First-principles data

One triplet O2 molecule in CaMgSi₂O₆ (amorphous) (at one cell's bottleneck, in a ring of 2 Ca, 1 Mg, 3 Si and 6 O atoms, centred 1.74 Å from the nearest atom of the undisturbed glass, closest contact O to O 2.30 Å) was studied in r2SCAN on r2SCAN+rVV10 geometries (remark: not checked against measurements; a learned potential made the glass; bonds of the glass change; the search can miss sites where the gas takes an electron or reacts; a lower path may be missing), where its permeation barrier (highest point on the lowest-barrier path through the glass, relative to the free gas) equals 3.07 eV and its E_TS − E_min for diffusion (TS: highest point of the easiest path through the glass, min: lowest-energy site) equals 2.42 eV.
Within PBE0-D3(BJ) on r2SCAN+rVV10 geometries, one He atom in MgSiO₃ (amorphous) (at one cell's bottleneck, in a ring of 3 Mg, 3 Si and 6 O atoms, centred 1.73 Å from the nearest atom of the undisturbed glass, closest contact He to Mg 1.93 Å) (remark: not checked against measurements; a learned potential made the glass) is found to have a permeation barrier (highest point on the lowest-barrier path through the glass, relative to the free gas) of 1.08 eV and an E_TS − E_min for diffusion (TS: highest point of the easiest path through the glass, min: lowest-energy site) of 1.13 eV.
One He atom in WO₃ (amorphous) (at one cell's bottleneck, centred 3.65 Å from the nearest atom of the undisturbed glass, closest contact He to O 3.64 Å) was studied in PBE0-D3(BJ) on r2SCAN+rVV10 geometries (remark: not checked against measurements; a learned potential made the glass; its cells are open ones, with large voids; the top is approximate, as no saddle converged), where its permeation barrier (highest point on the lowest-barrier path through the glass, relative to the free gas) equals -0.02 eV.
One Cl2 molecule in TiSi₂O₆ (amorphous) was studied in r2SCAN+rVV10 (remark: not checked against measurements; a learned potential made the glass; for the intact gas, which may also react with the glass; in some cells counted from a lower form of the glass, or a lower path may be missing), where its activation energy for permeation, from the gas phase to the top of the easiest path through the glass (median of 5 cells) equals 1.77 eV, its activation energy for permeation with ZPE correction (peak of the most favourable route through the glass, measured from the free gas, median across 5 cells) equals 1.82 eV, its activation energy for diffusion, from the most stable site to the top of the easiest path through the glass (median of 5 cells) equals 2.34 eV and its zero-point-corrected migration barrier (maximum along the most favorable pathway through the glass, referenced to the deepest site, median of 5 simulation cells) equals 2.36 eV.
Within PBE0-D3(BJ) on r2SCAN+rVV10 geometries, one triplet O2 molecule in SnO₂ (amorphous) (at one cell's bottleneck, in a ring of 5 Sn and 5 O atoms, centred 1.66 Å from the nearest atom of the undisturbed glass, closest contact O to O 2.20 Å) (remark: not checked against measurements; a learned potential made the glass; bonds of the glass change; the search can miss sites where the gas takes an electron or reacts; one of the path's saddles is unconfirmed, so the barrier may be too low) is found to have a permeation barrier (highest point on the lowest-barrier path through the glass, relative to the free gas) of 3.92 eV and an E_TS − E_min for diffusion (TS: highest point of the easiest path through the glass, min: lowest-energy site) of 3.93 eV.
Within r2SCAN on r2SCAN+rVV10 geometries, one Ne atom in amorphous Ga2O3 (remark: not checked against measurements; a learned potential made the glass; in some cells the barrier is only a lower bound for its path, or one of the path's saddles is unconfirmed, so the barrier may be too low, or a lower path may be missing) is found to have an activation energy for permeation, from the gas phase to the top of the easiest path through the glass (median of 5 cells) of 2.44 eV and an activation energy for diffusion, from the most stable site to the top of the easiest path through the glass (median of 5 cells) of 2.31 eV.
One N2 molecule in Si₂N₂O (amorphous) (at one cell's bottleneck, in a ring of 7 Si, 5 N and 2 O atoms, centred 1.54 Å from the nearest atom of the undisturbed glass, closest contact N to O 2.27 Å) was studied in r2SCAN on r2SCAN+rVV10 geometries (remark: not checked against measurements; a learned potential made the glass; for the intact gas, which may also react with the glass), where its permeation barrier (highest point on the lowest-barrier path through the glass, relative to the free gas) equals 4.74 eV and its E_TS − E_min for diffusion (TS: highest point of the easiest path through the glass, min: lowest-energy site) equals 3.82 eV.
Within PBE0-D3(BJ) on r2SCAN+rVV10 geometries, one H2O molecule in As₂Se₃ (amorphous) (remark: not checked against measurements; a learned potential made the glass; in some cells one of the path's saddles is unconfirmed, so the barrier may be too low, or a lower path may be missing) is found to have an activation energy for permeation, from the gas phase to the top of the easiest path through the glass (median of 5 cells) of 0.20 eV and an activation energy for diffusion, from the most stable site to the top of the easiest path through the glass (median of 5 cells) of 0.76 eV.
One HCl molecule in hydrogenated amorphous silicon carbonitride (a-SiCN:H, 21 at.% H, Si₄₆N₃₂C₂₆H₂₈ cell) (at one cell's bottleneck, in a ring of 10 Si, 6 C and 4 N atoms, centred 1.77 Å from the nearest atom of the undisturbed glass, closest contact H to H 1.42 Å) was studied in r2SCAN+rVV10 (remark: not checked against measurements; the glass is a bond-switching model; for the intact gas, which may also react with the glass), where its permeation barrier (highest point on the lowest-barrier path through the glass, relative to the free gas) equals 0.84 eV and its ZPE correction to the permeation barrier equals 0.05 eV.
Within PBE0-D3(BJ) on r2SCAN+rVV10 geometries, one NO molecule in organosilicate glass (SiCOH) with one methyl group to each Si (modelled as Si22C22O33H66) (at one cell's bottleneck, centred 1.57 Å from the nearest atom of the undisturbed glass, closest contact N to H 2.27 Å) (remark: not checked against measurements; the glass is a bond-switching model; the search can miss sites where the gas takes an electron or reacts; what the saddle joins is unconfirmed; the top is approximate, as no saddle converged) is found to have a permeation barrier (highest point on the lowest-barrier path through the glass, relative to the free gas) of 0.41 eV and an E_TS − E_min for diffusion (TS: highest point of the easiest path through the glass, min: lowest-energy site) of 0.58 eV.
Within r2SCAN+rVV10, one NO molecule in standard-density a-SiO₂ network prepared by the bond-switch technique (at one cell's bottleneck, in a ring of 7 Si and 7 O atoms, centred 2.37 Å from the nearest atom of the undisturbed glass, closest contact N to O 2.50 Å) (remark: not checked against measurements; the glass is a bond-switching model; the search can miss sites where the gas takes an electron or reacts; one of the path's saddles is unconfirmed, so the barrier may be too low) is found to have a permeation barrier (highest point on the lowest-barrier path through the glass, relative to the free gas) of 0.27 eV, an E_TS − E_min for diffusion (TS: highest point of the easiest path through the glass, min: lowest-energy site) of 0.65 eV and a ZPE correction to the permeation barrier of 0.05 eV.
Within r2SCAN on r2SCAN+rVV10 geometries, one HF molecule in SiOₓ glass (x = 1.75, simulated as Si₄₀O₇₀) (at one cell's bottleneck, in a ring of 8 Si and 7 O atoms, centred 2.09 Å from the nearest atom of the undisturbed glass, closest contact H to O 1.57 Å) (remark: not checked against measurements; the glass is a bond-switching model; one of the path's saddles is unconfirmed, so the barrier may be too low) is found to have a permeation barrier (highest point on the lowest-barrier path through the glass, relative to the free gas) of 0.31 eV and an E_TS − E_min for diffusion (TS: highest point of the easiest path through the glass, min: lowest-energy site) of 0.72 eV.
Within r2SCAN on r2SCAN+rVV10 geometries, one CO2 molecule in GeSe₂ (amorphous) (remark: not checked against measurements; a learned potential made the glass; in some cells counted from a lower form of the glass, or the top is approximate, as no saddle converged) is found to have an activation energy for permeation, from the gas phase to the top of the easiest path through the glass (median of 5 cells) of 0.74 eV and an activation energy for diffusion, from the most stable site to the top of the easiest path through the glass (median of 5 cells) of 0.88 eV.
One He atom in amorphous SiOCN with 11% H (modelled as Si40O40N18C10H14) (at one cell's bottleneck, in a ring of 8 Si, 2 C, 1 N and 5 O atoms, centred 2.14 Å from the nearest atom of the undisturbed glass, closest contact He to H 2.19 Å) was studied in r2SCAN+rVV10 (remark: not checked against measurements; the glass is a bond-switching model), where its permeation barrier (highest point on the lowest-barrier path through the glass, relative to the free gas) equals 0.29 eV, its E_TS − E_min for diffusion (TS: highest point of the easiest path through the glass, min: lowest-energy site) equals 0.33 eV and its ZPE correction to the permeation barrier equals 0.04 eV.
Within rev-vdW-DF2 on r2SCAN+rVV10 geometries, one triplet O2 molecule in Ta₂O₅ (amorphous) (at one cell's bottleneck, in a ring of 6 Ta and 6 O atoms, centred 1.8 Å from the nearest atom of the undisturbed glass, closest contact O to O 2.25 Å) (remark: not checked against measurements; a learned potential made the glass; bonds of the glass change; the search can miss sites where the gas takes an electron or reacts; the barrier is only a lower bound for its path; one of the path's saddles is unconfirmed, so the barrier may be too low; a lower path may be missing) is found to have a permeation barrier (highest point on the lowest-barrier path through the glass, relative to the free gas) of 3.23 eV and an E_TS − E_min for diffusion (TS: highest point of the easiest path through the glass, min: lowest-energy site) of 2.65 eV.
Within r2SCAN on r2SCAN+rVV10 geometries, one H2 molecule in Sc₂O₃ (amorphous) (at one cell's bottleneck, in a ring of 4 Sc and 4 O atoms, centred 1.6 Å from the nearest atom of the undisturbed glass, closest contact H to O 1.69 Å) (remark: not checked against measurements; a learned potential made the glass; for the intact gas, which may also react with the glass; the top is approximate, as no saddle converged) is found to have a permeation barrier (highest point on the lowest-barrier path through the glass, relative to the free gas) of 1.59 eV and an E_TS − E_min for diffusion (TS: highest point of the easiest path through the glass, min: lowest-energy site) of 1.06 eV.
Within r2SCAN+rVV10, one Ar atom in HfAl₂O₅ (amorphous) (at one cell's bottleneck, in a ring of 4 Al, 1 Hf and 5 O atoms, centred 1.84 Å from the nearest atom of the undisturbed glass, closest contact Ar to O 2.38 Å) (remark: not checked against measurements; a learned potential made the glass) is found to have a permeation barrier (highest point on the lowest-barrier path through the glass, relative to the free gas) of 4.70 eV and a ZPE correction to the permeation barrier of 0.04 eV.
Within r2SCAN on r2SCAN+rVV10 geometries, one CO2 molecule in hydrogenated amorphous silicon carbonitride (a-SiCN:H, 39 at.% H, Si₃₆N₂₂C₂₈H₅₄ cell) (at one cell's bottleneck, in a ring of 14 Si, 8 C and 6 N atoms, centred 1.98 Å from the nearest atom of the undisturbed glass, closest contact O to H 2.27 Å) (remark: not checked against measurements; the glass is a bond-switching model; for the intact gas, which may also react with the glass) is found to have a permeation barrier (highest point on the lowest-barrier path through the glass, relative to the free gas) of 0.47 eV and an E_TS − E_min for diffusion (TS: highest point of the easiest path through the glass, min: lowest-energy site) of 0.66 eV.
One Xe atom in hydrogenated amorphous silicon, with 10% H (modelled as H12Si108) (at one cell's bottleneck, in a ring of 15 Si atoms, centred 1.26 Å from the nearest atom of the undisturbed glass, closest contact Xe to H 2.64 Å) was studied in r2SCAN+rVV10 (remark: not checked against measurements; a learned potential made the glass), where its permeation barrier (highest point on the lowest-barrier path through the glass, relative to the free gas) equals 4.63 eV, its E_TS − E_min for diffusion (TS: highest point of the easiest path through the glass, min: lowest-energy site) equals 3.19 eV and its ZPE correction to the permeation barrier equals 0.01 eV.
One Ne atom in amorphous Al3O3N was studied in r2SCAN on r2SCAN+rVV10 geometries (remark: not checked against measurements; a learned potential made the glass; in some cells the top is approximate, as no saddle converged, or what the saddle joins is unconfirmed, or the barrier is only a lower bound for its path), where its activation energy for permeation, from the gas phase to the top of the easiest path through the glass (median of 5 cells) equals 3.10 eV and its activation energy for diffusion, from the most stable site to the top of the easiest path through the glass (median of 5 cells) equals 2.40 eV.
Within rev-vdW-DF2 on r2SCAN+rVV10 geometries, one Ar atom in Zr₂Al₂O₇ (amorphous) (at one cell's bottleneck, in a ring of 2 Al, 3 Zr and 5 O atoms, centred 1.29 Å from the nearest atom of the undisturbed glass, closest contact Ar to O 2.43 Å) (remark: not checked against measurements; a learned potential made the glass; bonds of the glass change; a lower path may be missing) is found to have a permeation barrier (highest point on the lowest-barrier path through the glass, relative to the free gas) of 5.73 eV and an E_TS − E_min for diffusion (TS: highest point of the easiest path through the glass, min: lowest-energy site) of 2.61 eV.
One He atom in GeSe (amorphous) (at one cell's bottleneck, centred 2.5 Å from the nearest atom of the undisturbed glass, closest contact He to Se 2.78 Å) was studied in r2SCAN on r2SCAN+rVV10 geometries (remark: not checked against measurements; a learned potential made the glass), where its permeation barrier (highest point on the lowest-barrier path through the glass, relative to the free gas) equals 0.34 eV and its E_TS − E_min for diffusion (TS: highest point of the easiest path through the glass, min: lowest-energy site) equals 0.33 eV.
One N2 molecule in Y₂Si₂O₇ (amorphous) was studied in r2SCAN on r2SCAN+rVV10 geometries (remark: not checked against measurements; a learned potential made the glass; in some cells a lower path may be missing), where its activation energy for permeation, from the gas phase to the top of the easiest path through the glass (median of 5 cells) equals 3.56 eV and its activation energy for diffusion, from the most stable site to the top of the easiest path through the glass (median of 5 cells) equals 2.74 eV.
Within PBE0-D3(BJ) on r2SCAN+rVV10 geometries, one triplet O2 molecule in SiOₓ glass (x = 1.5, simulated as Si₄₄O₆₆) (at one cell's bottleneck, in a ring of 7 Si and 5 O atoms, centred 1.99 Å from the nearest atom of the undisturbed glass, closest contact O to O 2.43 Å) (remark: not checked against measurements; the glass is a bond-switching model; the search can miss sites where the gas takes an electron or reacts) is found to have a permeation barrier (highest point on the lowest-barrier path through the glass, relative to the free gas) of 1.15 eV and an E_TS − E_min for diffusion (TS: highest point of the easiest path through the glass, min: lowest-energy site) of 1.37 eV.